Simulation summary

r²SCAN run on monoclinic GaInO₄Zn [P2/m, #10], Hf-Zn pair (Hf_In–Zn_Ga), Ga/Zn row ordering, q = 0, In site with 6 In–O bonds of 2.17–2.23 Å (remark: such values missed their lab check) finished: initial-state EB(defective) − EB(pristine) for O 1s, averaged over 2 atoms 1.3 Å from the defect center = -0.38 eV, initial-state EB(defective) − EB(pristine) for O 1s, averaged over 2 atoms 2.8 Å from the defect center = -0.14 eV, initial-state EB(defective) − EB(pristine) for O 1s, averaged over 2 atoms 3.0 Å from the defect center = -0.45 eV, initial-state EB(defective) − EB(pristine) for O 1s, averaged over 2 atoms 3.1 Å from the defect center = -0.12 eV, O 1s binding energy shift relative to defect-free bulk in the initial-state approximation (single atom 3.6 Å from the defect centre) = -0.01 eV, O 1s binding energy shift relative to defect-free bulk in the initial-state approximation (single atom 4.0 Å from the defect centre) = -0.08 eV
HSE06-D3(BJ)//r2SCAN+rVV10 run on model SiOCH: methylated a-SiO₂, 2.8 Si-CH₃ nm⁻², 1.4 OH nm⁻², inhibitor layer of CF3COOH (bound by CF3COOH + OH* → C2O2F3* + H2O), A = 1.45 nm² per cell (remark: r2SCAN+rVV10 missed its lab check on layers' densities and losses; another form might fill its gaps; one patch of a glass that a learned potential made; the slab may have a lower form; this layer may not form) finished: reaction energy per molecule for raising the grafting density from 0 to 0.7 nm⁻² = -0.01 eV, reaction energy per molecule for raising the grafting density from 0.7 to 1.4 nm⁻² = 0.97 eV